DFT results

GGA-PBE gives FeTe (Fm-3m) (remark: not the ground state) a net magnetization of 1.3 Bohr magnetons per atom.
GGA-PBEsol predicts that cubic Ba2BiTaO6 (uniaxially strained by -0.75% along [001]) has a hole effective mass (harmonic mean over directions) of 0.358 m₀.
r²SCAN gives niobium(IV) oxide (I41/amd, No. 141) (remark: doubtful: it includes the strain energy of another functional's geometry) an energy relative to the rutile phase of 33.05 meV atom⁻¹.
LAK predicts that Si2CGe (P3m1, No. 156) has a volume per atom of 16 Å^3/atom.
PBE+D3(BJ) gives InBSb2 (P3m1) (-0.8% biaxial strain in the (11-20) plane) (remark: doubtful: the k-mesh, or the interpolation on it, may be too coarse) an electronic DOS in a window of about ±0.2 eV centered on the Fermi energy of 0.241 states/eV per atom.
MACE-MPA-0 (machine-learned potential) predicts that Co3NiSi8 (Cmmm, No. 65) (-4.5% equibiaxial strain in (001), other strain components zero) has an E_strain of 84.09 meV atom⁻¹ and a mean in-plane stress σ_∥ (positive = tensile) of -24.84 GPa.
GGA-PBE predicts that trigonal K3NaCr2O8 has a lowest q = 0 optical phonon frequency ν_opt (minus sign if imaginary) of 28.94 cm-1, an average high-frequency dielectric constant of 2.725, a directionally averaged long-wavelength refractive index of 1.651 and an optical anisotropy Δn (n_e − n_o) of 0.011. When it is measured, the refractive index is 1.7278 (hexagonal, at 589 nm, in the basal plane).
GW (G₀W₀@LDA) gives tetragonal lead titanium oxide (ε_biax = -1.2% in the (100) plane) a computed band gap E_g of 3.5 eV.